DFT results

Crystal & Symmetry & Functional & Real permittivity ε′ at 633 nm & Im(ε) at 633 nm \\
\hline
Gd1 Mg1 Pt1 & P-62m & r2SCAN & -3.6 & 20 \\
Ir1 Rh1 Ta1 Ti1 & I-4m2 & r2SCAN & 11 & 24 \\
La12 Ni6 Si1 & Im-3 & r2SCAN & -4.5 & 17 \\
Au5 La3 Zn6 & Immm & r2SCAN & -9.2 & 18 \\